Computed values

vdW-DF-cx predicts that neutral B at an interstitial site (B$_{\mathrm{i}}$) in Hf$_{5}$Te$_{8}$ [No. 12] (26-atom cell) has a density of states within about 0.4 eV of the Fermi level of 0.480 states/eV per atom.
EV93 predicts that a neutral Al-on-As antisite (Al$_{\mathrm{As}}$) (site 1 of 6) in In$_{2}$Al$_{5}$As$_{6}$Sb [No. 8] (42-atom cell) (remark: doubtful: the moment doesn't fit the electron count, so bands are partly filled on this k-mesh) has a calculated widest gap near the Fermi level of 0.444 eV and a calculated gap between filled and empty levels of 0.000 eV.
HSE06 hybrid DFT predicts that Si substituting for Ga (Si$_{\mathrm{Ga}}$) (site 3 of 6) in Ga$_{6}$P$_{5}$Sb [No. 156] (1 in 18) has a calculated gap between filled and empty levels of 0.000 eV.
r2SCAN meta-GGA predicts that a neutral Se-on-Mo antisite (Se$_{\mathrm{Mo}}$) (site 3 of 4) in a sheet of TiMo$_{4}$S$_{8}$Se$_{2}$ (30-atom cell, from the pure elements) has a formation energy of 6.2 eV.
WC gives a neutral Ni vacancy defect (v$_{\mathrm{Ni}}$) (7-fold site) in SrNi$_{3}$Si$_{2}$ [No. 194] (36-atom cell, from the pure elements) (remark: doubtful: it includes the strain energy of another functional's geometry) a formation energy of 1.4 eV.
r²SCAN+SOC gives a (11$\bar{2}$0)-oriented MgSc$_{4}$AgZn$_{2}$ surface [No. 166] (4.8 Å film) a work function of 3.8 eV.
r2SCAN meta-GGA gives NaLi$_{7}$O$_{8}$ [No. 44] a formation energy of -1.5 eV/atom.
r²SCAN+rVV10 predicts that HfFe$_{5}$B$_{2}$ [No. 71] has a density of states within about 0.4 eV of the Fermi level of 0.381 states/eV per atom, a spin polarisation near the Fermi level of -3.32 % and a largest spin moment on one atom of 2.437 μB.
DFT (PBEsol) gives a (10$\bar{1}$1)-oriented HfMn$_{6}$Sn$_{6}$ surface [No. 191] (8.2 Å film) a mean distance to the nearest neighbour of 2.635 Å, a distance between the film's outermost nuclei of 7.027 Å and a shortest distance between two atoms of 2.525 Å.
r2SCAN meta-GGA predicts that LiCuIn$_{4}$AsPS$_{4}$ [No. 31] has a calculated band gap of 0.4 eV.
r2SCAN meta-GGA predicts that Ti substituting for Hf (Ti$_{\mathrm{Hf}}$) in HfZrAsP [No. 164] (1 in 8) has a density of states within about 0.4 eV of the Fermi level of 0.283 states/eV per atom.
MACE-MPA-0 (machine-learned potential) predicts that a (100)-oriented BaIrNiAs$_{2}$ surface [No. 119] (4.0 Å film) has a surface energy of 0.6 J/m2.
r2SCAN meta-GGA predicts that B1 thulium monoantimonide has a density of states within about 0.2 eV of the Fermi level of 3.413 states/eV per atom, a mean Fermi velocity of 0.998 10⁵ m/s, a spin polarisation near the Fermi level of -87.82 % and a largest spin moment on one atom of 1.555 μB.
DFT (PBEsol) predicts that a (110)-oriented CdSbO$_{2}$Cl surface [No. 11] (13.2 Å film) has an electron affinity of 3.8 eV.
vdW-DF-cx predicts that a (0001)-oriented Ag$_{2}$Cu$_{5}$ surface [No. 166] (14.8 Å film) (remark: doubtful: it includes the strain energy of another functional's geometry) has a surface energy of 1.2 J/m2.
DFT (PBEsol) gives HfTe [I41md] a volume of 23 Å³/atom.
r²SCAN+rVV10 predicts that Te substituting for I (Te$_{\mathrm{I}}$) (site 2 of 5) in cadmium(II) iodide [No. 164] (1 in 30) (remark: doubtful: it includes the strain energy of another functional's geometry) has a substitution energy of 2.1 eV.
HSE06+D3 predicts that mercury(II) bromide [No. 164] has a lattice constant a of 4.078 Å, a lattice constant c of 6.389 Å, a density of 6.503 g/cm³, a mean distance to the nearest neighbour of 2.827 Å and a mean spacing of the layers of 6.389 Å. When HgBr2 (Cmc21) is measured, the density is 6.05 g/cm³ (298 K).
HSE06 hybrid DFT gives MgHg2ZnS4 [R3m] a calculated widest gap near the Fermi level of 1.564 eV and a calculated gap between filled and empty levels of 1.564 eV.
r2SCAN meta-GGA gives a neutral Mo vacancy (site 4 of 5) in NbWMo14 [P4/mmm] (32-atom cell) a mean outward shift of the defect site's first shell of neighbours of -0.006 Å and a largest shift of a host atom of 0.038 Å.
HISS predicts that a (010)-oriented Y$_{2}$Rh$_{2}$Zn surface [No. 71] (11.6 Å film) has a density of states within about 0.2 eV of the Fermi level of 0.365 states/eV per atom.
DFT (PBEsol) predicts that a neutral Ca-on-Mn antisite in Ca2MnWN4 [Pmn21] (32-atom cell) has a net spin moment of the cell of 5 μB and a largest spin moment on one atom of 3.596 μB.
DFT (PBEsol) predicts that Au substituting for Cu (Au$_{\mathrm{Cu}}$) (next to 4 Ag and 8 Al) in AgCu$_{3}$Al$_{12}$ [No. 69] (1 in 6) (remark: doubtful: it relaxed to a cell whose proportions differ from the given one's by over 8%) has a substitution energy of -0.4 eV.
HSE06+D3 gives a two-dimensional crystal of Hf$_{3}$TiS$_{8}$ [No. 166] (2 layers) an ionization potential of 6.8 eV.